Computed values

We ran r²SCAN+rVV10 on Zn2TeSe(102) surface (I-42d) and found that its surface energy γ is 0.48 J/m2.